Simulation summary

amorphous In-Ga oxide (In:Ga = 2:1), O atom (bonded to 2 In and 1 Ga; 3.76 Å from the defect) at interstitial H (charge -1; as H on metal; nearest metals Ga at 1.6 Å, In at 2.3 Å, In at 2.9 Å, In at 3.5 Å and In at 3.6 Å) by r2SCAN (remark: such values missed their lab check; a learned potential made the glass; usually not the lowest form at this charge; includes a lasting rearrangement of the glass) → quadrupole coupling C_Q of ¹⁷O 5.64 MHz, field-gradient asymmetry η 0.45
amorphous oxide with a metal composition of In:Ga:Zn = 2:3:1, O atom (bonded to 1 In and 2 Ga at 1.87 to 2.14 Å), melt-quench model no. 8, without defects by HSE06 on r2SCAN geometries (remark: such values missed their lab check; a learned potential made the glass) → quadrupole coupling C_Q of ¹⁷O 5.86 MHz
amorphous indium-zinc oxide (2:1 In:Zn), O atom (bonded to 3 In and 1 Zn; 2.84 Å from the defect) at interstitial H (charge -1; as H on metal; nearest metals In at 1.9 Å, In at 2.0 Å, Zn at 2.9 Å, In at 3.1 Å and In at 3.1 Å) by HSE06 on r2SCAN geometries (remark: such values missed their lab check; a learned potential made the glass; usually not the lowest form at this charge) → quadrupole coupling C_Q of ¹⁷O -3.47 MHz
amorphous In-Ga-Zn oxide (In:Ga:Zn = 2:1:3), O atom (bonded to 2 In and 2 Zn at 1.97 to 2.28 Å), defect-free, quenched sample 5 by HSE06 on r2SCAN geometries (remark: such values missed their lab check; a learned potential made the glass) → quadrupole coupling C_Q of ¹⁷O -3.59 MHz
amorphous gallium-zinc oxide (1:1 Ga:Zn), O atom (neighbours Ga at 1.84 Å (which has 4 O), Ga at 1.92 Å (4 O), Zn at 1.98 Å (3 O); 2.45 Å from the defect) at an O vacancy holding one H (charge +1; as H on metal; the missing O was bonded to 1 Ga and 3 Zn; nearest metals Zn at 1.9 Å, Zn at 1.9 Å, Ga at 2.0 Å, Zn at 2.4 Å and Zn at 3.7 Å) by LAK on r2SCAN geometries (remark: such values missed their lab check; a learned potential made the glass) → quadrupole coupling C_Q of ¹⁷O 4.77 MHz, field-gradient asymmetry η 0.87
amorphous gallium-zinc oxide (5:1 Ga:Zn), O atom (bonded to 2 Ga and 1 Zn; 3.58 Å from the defect) at interstitial H (charge -1; as a hydroxyl; nearest metals Ga at 2.3 Å, Ga at 2.5 Å, Ga at 2.6 Å, Zn at 2.7 Å and Ga at 2.9 Å) by r2SCAN (remark: such values missed their lab check; a learned potential made the glass; metals trap two of the electrons; the sign means little, as η is near 1) → quadrupole coupling C_Q of ¹⁷O 4.32 MHz, field-gradient asymmetry η 0.92
amorphous indium-zinc oxide (1:5 In:Zn), O atom (bonded to 1 In and 3 Zn; 3.73 Å from the defect) at interstitial H (charge -1; as H on metal; nearest metals Zn at 1.7 Å, Zn at 1.7 Å, Zn at 1.9 Å, Zn at 3.1 Å and Zn at 3.2 Å) by r2SCAN (remark: such values missed their lab check; a learned potential made the glass; usually not the lowest form at this charge; the sign means little, as η is near 1) → quadrupole coupling C_Q of ¹⁷O 0.96 MHz, field-gradient asymmetry η 1
amorphous In-Zn oxide (In:Zn = 1:1), O atom (bonded to 1 In and 2 Zn; 3.33 Å from the defect) at an O vacancy with one H 2.0 Å away (charge -1; as H on metal; the missing O was bonded to 1 In and 3 Zn; the metals nearest to the vacant site are In at 1.6 Å, Zn at 1.9 Å, Zn at 2.1 Å, Zn at 2.6 Å and Zn at 3.3 Å) by r2SCAN (remark: such values missed their lab check; a learned potential made the glass; it may ionize in a larger cell; metals trap two of the electrons, and in HSE06 such forms are almost never as stable as charge +1) → quadrupole coupling C_Q of ¹⁷O 3.69 MHz, field-gradient asymmetry η 0.59
amorphous In-Ga oxide (In:Ga = 1:5), O atom (of a hydroxyl; neighbours Ga at 1.99 Å (which has 5 O), Ga at 1.99 Å (4 O), Ga at 2.03 Å (5 O); H at 0.998 Å; 1.0 Å from the defect) at an O vacancy with two H 4.2 and 7.2 Å away (charge +2; as one H on metal and a hydroxyl; the missing O was bonded to 3 Ga; the metals nearest to the vacant site are Ga at 1.9 Å, Ga at 2.2 Å, Ga at 2.3 Å, Ga at 3.0 Å and Ga at 3.0 Å) by r2SCAN (remark: such values missed their lab check; a learned potential made the glass) → quadrupole coupling C_Q of ¹⁷O -4.08 MHz, field-gradient asymmetry η 0.52
amorphous oxide with a metal composition of In:Ga:Zn = 3:1:2, O atom (bonded to 3 In and 1 Ga; 3.07 Å from the defect) at an O vacancy holding one H (charge +1; as H on metal; the missing O was bonded to 1 In and 2 Zn; nearest metals Zn at 1.9 Å, Zn at 2.0 Å, In at 2.1 Å, In at 3.3 Å and Ga at 3.4 Å) by r2SCAN (remark: such values missed their lab check; a learned potential made the glass) → quadrupole coupling C_Q of ¹⁷O 3.45 MHz, field-gradient asymmetry η 0.41
amorphous gallium-zinc oxide (2:1 Ga:Zn), O atom (bonded to 2 Ga and 1 Zn; 3.32 Å from the defect) at interstitial H (charge +1; as a hydroxyl; nearest metals Ga at 2.5 Å, Zn at 2.6 Å, Ga at 3.2 Å, Zn at 3.3 Å and Ga at 3.3 Å) by HSE06 on r2SCAN geometries (remark: such values missed their lab check; a learned potential made the glass; includes a lasting rearrangement of the glass) → quadrupole coupling C_Q of ¹⁷O 4.25 MHz
amorphous oxide with a metal composition of In:Ga:Zn = 2:1:2, O atom (bonded to 1 Ga and 2 Zn at 1.86 to 1.94 Å), melt-quench model no. 5, without defects by HSE06 on r2SCAN geometries (remark: such values missed their lab check; a learned potential made the glass) → quadrupole coupling C_Q of ¹⁷O 4.23 MHz
amorphous indium-zinc oxide (1:2 In:Zn), O atom (bonded to 1 In and 3 Zn at 1.93 to 2.18 Å), melt-quench model no. 5, without defects by HSE06 on r2SCAN geometries (remark: such values missed their lab check; a learned potential made the glass) → quadrupole coupling C_Q of ¹⁷O -3.03 MHz
amorphous oxide with a metal composition of In:Ga:Zn = 1:3:6, O atom (bonded to 1 In, 1 Ga and 1 Zn; 3.16 Å from the defect) at an O vacancy (charge 0; the missing O was bonded to 1 Ga and 3 Zn; nearest metals Ga at 1.6 Å, Zn at 1.7 Å, Zn at 1.8 Å, Zn at 2.7 Å and Zn at 3.0 Å) by HSE06 on r2SCAN geometries (remark: such values missed their lab check; a learned potential made the glass) → quadrupole coupling C_Q of ¹⁷O 5.44 MHz
amorphous In-Ga-Zn oxide (In:Ga:Zn = 5:1:6), O atom (bonded to 1 In, 1 Ga and 1 Zn at 1.82 to 2.10 Å), defect-free, quenched sample 6 by HSE06 on r2SCAN geometries (remark: such values missed their lab check; a learned potential made the glass) → quadrupole coupling C_Q of ¹⁷O 5.49 MHz
amorphous In-Ga-Zn oxide (In:Ga:Zn = 5:1:3), O atom (bonded to 1 In, 1 Ga and 1 Zn at 1.83 to 2.08 Å), defect-free, quenched sample 6 by r2SCAN (remark: such values missed their lab check; a learned potential made the glass) → quadrupole coupling C_Q of ¹⁷O 3.76 MHz, field-gradient asymmetry η 0.54
amorphous Ga2O3, O atom (bonded to 3 Ga; 3.87 Å from the defect) at an O vacancy (charge +2; the missing O was bonded to 3 Ga; nearest metals Ga at 2.1 Å, Ga at 2.2 Å, Ga at 3.0 Å, Ga at 3.1 Å and Ga at 3.3 Å) by HSE06 on r2SCAN geometries (remark: such values missed their lab check; a learned potential made the glass) → quadrupole coupling C_Q of ¹⁷O 6.09 MHz
amorphous indium-zinc oxide (1:3 In:Zn), O atom (bonded to 2 In and 1 Zn; 2.90 Å from the defect) at an O vacancy holding one H (charge +1; as H on metal; the missing O was bonded to 4 Zn; nearest metals Zn at 1.9 Å, Zn at 2.0 Å, Zn at 2.1 Å, Zn at 2.7 Å and Zn at 3.4 Å) by LAK on r2SCAN geometries (remark: such values missed their lab check; a learned potential made the glass) → quadrupole coupling C_Q of ¹⁷O 3.95 MHz
amorphous indium-zinc oxide (5:1 In:Zn), O atom (bonded to 3 In and 1 Zn; 2.97 Å from the defect) at an O vacancy (charge +2; the missing O was bonded to 4 In; nearest metals In at 2.2 Å, In at 2.2 Å, In at 2.4 Å, In at 2.4 Å and In at 3.0 Å) by LAK on r2SCAN geometries (remark: such values missed their lab check; a learned potential made the glass) → quadrupole coupling C_Q of ¹⁷O 3.75 MHz
amorphous Ga-Zn oxide (Ga:Zn = 1:2), O atom (bonded to 1 Ga and 2 Zn at 1.84 to 1.86 Å), defect-free, quenched sample 5 by HSE06 on r2SCAN geometries (remark: such values missed their lab check; a learned potential made the glass) → quadrupole coupling C_Q of ¹⁷O 5.68 MHz
amorphous oxide with a metal composition of In:Ga:Zn = 3:2:1, O atom (bonded to 1 In and 2 Ga; 3.35 Å from the defect) at an O vacancy holding one H (charge -1; as H on metal; the missing O was bonded to 1 In, 1 Ga and 1 Zn; nearest metals Zn at 1.9 Å, Ga at 1.9 Å, In at 2.2 Å, Ga at 3.2 Å and In at 3.7 Å) by r2SCAN (remark: such values missed their lab check; a learned potential made the glass; metals trap two of the electrons, and in HSE06 such forms are almost never as stable as charge +1) → quadrupole coupling C_Q of ¹⁷O 5.23 MHz, field-gradient asymmetry η 0.51
amorphous oxide with a metal composition of In:Ga:Zn = 3:1:1, O atom (bonded to 3 In and 1 Ga; 2.94 Å from the defect) at interstitial H (charge -1; as H on metal; nearest metals Zn at 1.6 Å, In at 1.9 Å, In at 3.0 Å, In at 3.4 Å and In at 3.5 Å) by HSE06 on r2SCAN geometries (remark: such values missed their lab check; a learned potential made the glass; usually not the lowest form at this charge) → quadrupole coupling C_Q of ¹⁷O -1.64 MHz
amorphous oxide with a metal composition of In:Ga:Zn = 10:1:1, O atom (bonded to 4 In; 3.81 Å from the defect) at two interstitial H from a split H2 (charge 0; as one H on metal and a hydroxyl; the metals nearest to either H are In at 1.9 Å, In at 2.0 Å, In at 2.5 Å, In at 2.6 Å and In at 2.7 Å) by LAK on r2SCAN geometries (remark: such values missed their lab check; a learned potential made the glass) → quadrupole coupling C_Q of ¹⁷O 3.12 MHz
amorphous oxide with a metal composition of In:Ga:Zn = 1:4:1, O atom (bonded to 1 In, 1 Ga and 2 Zn at 1.88 to 2.42 Å), melt-quench model no. 3, without defects by HSE06 on r2SCAN geometries (remark: such values missed their lab check; a learned potential made the glass) → quadrupole coupling C_Q of ¹⁷O 4.66 MHz
amorphous gallium-zinc oxide (1:5 Ga:Zn), O atom (bonded to 4 Zn; 3.01 Å from the defect) at interstitial H (charge -1; as H on metal; nearest metals Zn at 1.6 Å, Zn at 1.7 Å, Zn at 2.5 Å, Zn at 3.0 Å and Ga at 3.0 Å) by LAK on r2SCAN geometries (remark: such values missed their lab check; a learned potential made the glass; usually not the lowest form at this charge; includes a lasting rearrangement of the glass) → quadrupole coupling C_Q of ¹⁷O 2.26 MHz
amorphous indium-gallium oxide (1:2 In:Ga), O atom (bonded to 1 In and 2 Ga; 3.77 Å from the defect) at interstitial H (charge -1; as H on metal; nearest metals In at 1.8 Å, In at 2.0 Å, Ga at 2.7 Å, Ga at 2.9 Å and Ga at 3.0 Å) by HSE06 on r2SCAN geometries (remark: such values missed their lab check; a learned potential made the glass; usually not the lowest form at this charge) → quadrupole coupling C_Q of ¹⁷O 5.60 MHz
amorphous oxide with a metal composition of In:Ga:Zn = 1:3:2, O atom (bonded to 2 Ga and 1 Zn; 3.90 Å from the defect) at an O vacancy holding two H (charge 0; as two H on metals; the missing O was bonded to 2 Ga and 2 Zn; nearest metals Zn at 1.9 Å, Ga at 2.0 Å, Ga at 2.1 Å, Zn at 2.4 Å and Zn at 3.4 Å) by HSE06 on r2SCAN geometries (remark: such values missed their lab check; a learned potential made the glass) → quadrupole coupling C_Q of ¹⁷O 5.58 MHz